Within transition-state theory on ωB97M-V//r²SCAN+rVV10, the reaction PH2(tBu) → C4H10P* + H* (by P-H scission, with the H going to the surface's O; PH2(tBu) = (tert-butyl)phosphine) on amorphous HfO2 surface with an OH density of 6.7 nm⁻² (surface cell area 1.19 nm², p = 10 Pa) (remark: r2SCAN+rVV10 missed its lab check on sticking probabilities; one patch of a glass that a learned potential made; other bonds change too) is found to have an Arrhenius activation energy referenced to the adsorbed state at 250 °C of 1.21 eV, a log10 of the forward rate constant from the adsorbed state (s⁻¹) at 250 °C of 0.6, a common logarithm of the rate coefficient for the reverse process (per second) at 250 °C of 10.2 and a log₁₀ of the forward reaction rate per surface site (s⁻¹) at 250 °C, back reaction ignored of -2.8.
An In atom (with a share of the trapped electrons; neighbours O at 2.12, 2.17, 2.23 and 2.30 Å; nearest metal In at 3.02 Å; 2.59 Å from the defect) at interstitial H (charge -1; as a hydroxyl; nearest metals In at 2.6 Å, In at 2.7 Å, In at 2.7 Å, In at 2.8 Å and In at 2.9 Å) in glassy In2O3 was studied in r²SCAN ΔSCF (remark: not checked against measurements; a learned potential made the glass; it may ionize in a larger cell; metals trap two of the electrons, and in HSE06 such forms are almost never as stable as charge +1; without the cell's charged background, about 0.2 eV higher per unit of positive charge), where its In 3d core-level binding energy shift relative to the In average in the defect-free film equals -0.47 eV.
the reaction ZrCl2* → ZrCl* + Cl* on Si-terminated ZrSi2(021) (axes c < a < b) was studied in r²SCAN+rVV10//rev-vdW-DF2 (remark: the same calculation in rev-vdW-DF2 missed its lab check; the barrier may be too low, as DFT didn't follow the whole path), where its reaction barrier measured from the adsorbed reactant equals 0.89 eV.
Within ωB97M-V//ωB97X-D3(BJ), the gas-phase DEA pathway from TiCl3(OAc) to the fragment anion OAc⁻ and its neutral counterpart TiCl3 (remark: not checked against measurements) is found to have a thermodynamic energy threshold E_thr at 0 K of 0.67 eV.
Within HISS, a peroxide defect (q = +2) formed by hole self-trapping in amorphous In-Zn oxide with In:Zn = 1:2 (mean of sites at the valence band edge) (remark: a learned potential made the glass; not checked against measurements, and a related check on crystals missed) is found to have a trap depth E_c − E_t (0/2+) of 1.87 eV and a trap level E_t − E_v (0/2+) of 1.07 eV.
An inhibitor layer of butyl(dimethylamino)dimethylsilane (bound by SiMe2(nBu)(NMe2) → SiC8H20N* + ½ H2) on bare (100) face of TiN (surface cell area 1.78 nm², 0.6 molecules nm⁻²) was studied in r²SCAN+rVV10 (remark: this layer may not form), where its work function equals 2.67 eV.
Within r²SCAN-D4//PBE0-D3(BJ), the gas-phase reaction TaF4(NiPr2) → TaHF4 + iPrN=CMe2 (remark: not checked against measurements; the saddle lies below the separated products) is found to have a ΔH‡_298K for a single step of 164.8 kJ/mol.
Within GGA-PBEsol, silicon-on-nickel-site plus nickel monovacancy pair in NiSi [Pnma] (remark: the same calculation in r2SCAN missed its lab check on diffusion in compounds; a lower path may exist) is found to have an energy barrier for migration in the a direction, E_m of 2.27 eV, an activation energy for diffusion along a (formation + migration), stoichiometric crystal at 300 °C of 5.72 eV, a migration barrier along the a axis relative to the lowest metastable state on the path of 2.16 eV, a migration barrier along b of 2.04 eV, an activation energy for diffusion along b (formation + migration), stoichiometric crystal at 300 °C of 5.49 eV and an activation energy for b-axis migration, measured from the lowest-lying metastable configuration on the path of 1.91 eV.
Within HSE06 on r²SCAN+rVV10 geometries, layered hexagonal (held flat) GaN with La on 33.3% of the cation sites (stress-free, one quasi-random Ga32La16N48 cell) (remark: this method missed its lab check) is found to have a calculated bandgap energy (counting any defect levels) of 2.01 eV.
The model's 2 O atoms bonded to two Hf, one Ga and one In in the amorphous HfO2 in a stack of amorphous HfO2 on amorphous InGa3Zn2O8 was studied in PBEsol on HSE06 geometries (remark: atoms' shifts narrowly missed their lab check; one small model of the interface; includes this model's interface dipole), where its ⟨ΔE_B⟩ of O 1s (initial state, zero at the mean line inside the amorphous InGa3Zn2O8) equals -0.57 eV, its minimum initial-state O 1s core-level shift relative to the mean line inside the amorphous InGa3Zn2O8 equals -0.90 eV and its max. initial-state O 1s BE shift (vs. mean BE inside the a-InGa3Zn2O8) equals -0.25 eV.
Within vdW-DF2, H2O precursor or reactant on an unpassivated cubic TaN (100) surface, distorted (non-dissociative adsorption, θ = 0.65 nm⁻²) (remark: the thin slab distorts; the surface is metastable, as it has a lower form; at best metastable, as a reacted form is lower in r2SCAN+rVV10) is found to have a shortest bond from adsorbate O to surface Ta of 2.32 Å.
The reaction 1/2 F2(g) → F(surface) on initially bare NiAl(110), after adsorbing 17.3 F per nm² (0.92 nm² cell) was studied in r²SCAN+rVV10 (remark: this method missed its lab check; a rebuilt layer, which a real surface needn't reach), where its mean differential reaction energy over the range from zero to this coverage equals -4.46 eV and its mean ΔE_rxn from 13.0 nm⁻² up to this coverage equals -4.42 eV.
Within r²SCAN+rVV10, one Cu atom on free-standing monolayer h-BN with an isolated B vacancy, rim-substituted by 3 O atoms (remark: this method missed its lab check) is found to have a binding strength at the deepest site, measured from the isolated atom (positive if bound) of 0.61 eV, an energy at the top of the pass-through barrier, relative to the atom far from the sheet of 1.78 eV, an adsorption energy at the most stable site relative to bulk Cu, negative if more stable than the bulk of 3.53 eV, a formation energy of the pass-through transition state, referenced to bulk Cu of 5.92 eV, a relative energy of the deepest site (zero: adatom on pristine sheet) of -0.03 eV and a relative energy of the pass-through transition state (zero: adatom on pristine sheet) of 2.36 eV.
Within r²SCAN, the metal atom (of those within 4 Å) whose 1s level changes most at an O vacancy (charge +2) in amorphous oxide of Ga and Zn in the atomic ratio 1:2 (remark: such values missed their lab check; a learned potential made the glass; some sites include a lasting rearrangement of the glass) is found to have a magnitude of the ⁶⁷Zn quadrupole coupling constant C_Q, averaged over 6 sites where the metal is Zn of 37.0 MHz, a lowest absolute value of C_Q(⁶⁷Zn) across 6 Zn-occupied sites of 18.5 MHz, an upper end of the range of ⁶⁷Zn C_Q magnitudes across 6 sites occupied by zinc of 54.2 MHz and a 1σ width of the distribution of zinc-67 quadrupolar coupling (C_Q) magnitudes over 6 Zn sites of 15.6 MHz.
An interstitial Zn atom (Zn_i) in C [Fd-3m] (uncharged defects, concentration 1×10^20 cm^-3) was studied in PBEsol (partly with r²SCAN force constants) + T-matrix and Boltzmann transport (remark: the same calculation in r2SCAN missed its lab check; from a small supercell, whose images affect the defect strongly), where its average inverse relaxation time for phonon-defect scattering at 4 THz (force-constant change ΔK only) equals 0.69 ns⁻¹, its average inverse relaxation time for phonon-defect scattering at 6 THz (force-constant change ΔK only) equals 4.0 ns⁻¹, its average inverse relaxation time for phonon-defect scattering at 8 THz (force-constant change ΔK only) equals 16 ns⁻¹, its average inverse relaxation time for phonon-defect scattering at 12 THz (force-constant change ΔK only) equals 220 ns⁻¹, its average inverse relaxation time for phonon-defect scattering at 16 THz (force-constant change ΔK only) equals 200 ns⁻¹ and its average inverse relaxation time for phonon-defect scattering at 24 THz (force-constant change ΔK only) equals 140 ns⁻¹.
Within r²SCAN, an O atom (bonded to 2 In and 2 Ga; 2.61 Å from the defect) at an O vacancy holding one H (charge +1; as H on metal; the missing O was bonded to 3 In and 1 Ga; nearest metals In at 1.9 Å, In at 2.5 Å, In at 2.6 Å, Ga at 2.7 Å and Zn at 3.0 Å) in amorphous In-Ga-Zn-O (In:Ga:Zn = 1:2:1) (remark: not checked against measurements; a learned potential made the glass; includes a lasting rearrangement of the glass; without the cell's charged background, about 0.2 eV higher per unit of positive charge; with the core hole its sign may differ) is found to have an initial-state chemical shift of the O 1s binding energy from its mean in the defect-free film of 0.99 eV and an initial-state contribution to the O 1s binding energy shift, referenced to the same atom with no defect present of 0.32 eV.
Within HSE, the N–vacancy complex (N_O–V_Y) in cubic Y2O3 [Ia-3] (lowest-energy structure taken separately for each charge) (remark: not checked against measurements) is found to have a ΔV_rel (q = +2, E_F = E_V) of 4.0 Å3, an Ω_rel for q = +2 with E_F at the conduction-band minimum of 13.2 Å3, a biaxial strain coefficient of the defect formation energy ((001) plane, tensile positive), lowest value over all orientations, charge state +2, Fermi energy at the valence-band edge of -50 meV/%, a maximum dE_f/dε over defect orientations for biaxial tensile strain in the (001) plane, q = +2, E_F at the VBM of -22 meV/%, a strain derivative of the defect formation energy for uniaxial stress along [110] (tensile strain positive), charge state +2, E_F at the VBM, minimum over defect orientations of -45 meV/% and a max. dE_f/dε over orientations (uniaxial stress ∥ [110], tensile ε > 0, q = +2, E_F = E_VBM) of 28 meV/%.
the Ru-rich antiphase boundary on (1 0 0) with displacement vector 1/2[1 -1 1] in CsCl-type RuAl was studied in r²SCAN, where its distance from the center of the largest interstitial hole to the nearest nucleus equals 1.71 Å.
Substitutional As on the O site (As_O) in MgAl2O4 spinel was studied in DD-RSH-CAM, where its shortest As–O bond length, q = +3 equals 1.89 Å, its Δr(As) from the lattice site, q = +3 equals 1.07 Å, its shortest As–Mg bond length, q = +1 equals 2.40 Å, its Δr(As) from the lattice site, q = +1 equals 0.65 Å, its shortest As–Al bond length, q = 0 equals 2.34 Å and its Δr(As) from the lattice site, q = 0 equals 0.54 Å.
the Al_Ta substitution in the TaN(001)/amorphous HfO2/TaN(001) sandwich (electrode termination layer at interface 1, bonded to 5 N and 1 O atoms, sheet density 8.0×10¹³/cm²) was studied in GGA-PBEsol (remark: one site in one model; not checked against measurements), where its formation energy at the electrode's Fermi level (against fcc Al and bcc Ta) equals 0.06 eV.
Within r²SCAN+rVV10//rev-vdW-DF2, NH2NH* → NHNH* + H* on Ru(0001) already carrying 9.8 × 10¹⁴ F adatoms/cm² (slab area 1.02 × 10⁻¹⁴ cm² per cell) (remark: the same calculation in rev-vdW-DF2 missed its lab check on clean surfaces' barriers) is found to have a reaction barrier measured from the adsorbed reactant of 2.23 eV, an E_a,rev (from separately adsorbed products) of 1.27 eV and a change in apparent activation energy relative to the clean surface, both measured from the gas phase of 0.29 eV.
An O atom (bonded to 1 In, 1 Ga and 2 Zn; 3.97 Å from the defect) at an O vacancy holding one H (charge -1; as H on metal; the missing O was bonded to 2 Ga and 1 Zn; nearest metals Zn at 1.6 Å, Ga at 1.8 Å, Ga at 1.9 Å, Zn at 3.2 Å and In at 3.3 Å) in glassy InGaZnO4 was studied in HSE06 on r²SCAN geometries (remark: such values missed their lab check; a learned potential made the glass; it may ionize in a larger cell; metals trap two of the electrons, and in HSE06 such forms are almost never as stable as charge +1), where its ¹⁷O C_Q equals 2.98 MHz.
the gas-phase ligand exchange SiH3N(CH3)2 + AlCl3 → SiH2ClN(CH3)2 + AlHCl2 was studied in PW6B95-D3(BJ)//ωB97X-D3(BJ) (remark: not checked against measurements; the saddle lies below the separated products), where its enthalpy of activation at 298 K (singlet pathway, from separated reactants) equals 9.8 kJ/mol.
the CCCC/Rh(211) adsorption system was studied in rev-vdW-DF2, where its shortest C–Rh bond length between adsorbate and surface equals 2.02 Å and its max. C-C bond length (adsorbate) equals 1.47 Å.